DFT results

Fr2LiScBr2Cl4 (I4/mmm) was studied in r2SCAN, where its volume equals 29.8 Å³ per atom.